At the r²SCAN level, the (20-21) surface plane of W2Ni3Si [P63/mmc] shows a surface energy of 3.0 J/m².
At the r2SCAN+rVV10 level, CaLa2Se4 [I-42d] shows a density of 5.74 g/cm³, an energy above competing phases of 7 meV/atom and a cohesive energy of 5.40 eV/atom.
At the rev-vdW-DF2 level, Ga2SiS [I-42d] shows a density of 3.77 g/cm³ and an energy above competing phases of 58 meV/atom.
According to r2SCANh, Sr4TiSn5O16 [Cm] has a calculated least direct gap of 3.66 eV, a calculated band gap with spin-orbit coupling of 3.52 eV, a density of 5.27 g/cm³ and an energy above competing phases of 162 meV/atom.